| formula | system | method | maximum directional κ_lat at T = 300 K from the phonon BTE with PBEsol force constants [W/(m K)] | directionally averaged isotopically pure lattice thermal conductivity κ_lat at 300 K from the Boltzmann transport equation with the PBEsol functional [W/(m K)] | proportion of heat-carrying phonon scattering caused by 4-phonon interactions at 300 K (Peierls-Boltzmann equation, DFT-PBEsol) [%] | phonon mean free path at 50% cumulative lattice thermal conductivity at 300 K (BTE, PBEsol) [nm] |
|---|---|---|---|---|---|---|
| α-PrB3O6 | temperature: 300 | GGA-PBEsol | 8.96 | 5.26 | 13 | 12.8 |